Simulation summary

SCAN run on RbCaCl3 (space group Pm-3m) finished: V/N = 30.8 A^3/atom